LaPt2SbAs in P4/nmm, No. 129; PET-OMat-S (machine-learned potential); lowest optical phonon at the zone centre (negative if imaginary): -47.39 cm⁻¹
zinc metagermanate ilmenite; r2SCAN; median energy of the optical transitions: 10.66 eV